Calculated properties

formula	theory	remark	ΔE_elec of reaction [eV]	free energy of reaction, ΔG_r, at 200 °C and a partial pressure of 1 bar for each gas [eV]	free energy of reaction, ΔG_r, at 300 °C and a partial pressure of 1 bar for each gas [eV]	free energy of reaction, ΔG_r, at 400 °C and a partial pressure of 1 bar for each gas [eV]
reaction Rh(C2H4)2Cp(g) + 9 NH3(g) → Rh(s) + 9 HCN(g) + 31/2 H2(g)	rev-vdW-DF2	this method missed its lab check, putting depositions too far uphill	18.50	5.86	3.95	2.00
Mo(PF3)6(g) + 6 H2(g) → Mo(s) + 4 PF3(g) + 2 PH3(g) + 6 HF(g)	rev-vdW-DF2	this method missed its lab check, putting depositions too far uphill	5.86	1.46	0.53	-0.38
reaction 1/2 [RuCl2(CO)3]2(g) + 1/2 Si2H6(g) → Ru(s) + SiCl2(g) + 3 CO(g) + 3/2 H2(g)	optB88-vdW//rev-vdW-DF2	this method missed its lab check, putting depositions too far uphill	2.95	-0.39	-1.02	-1.65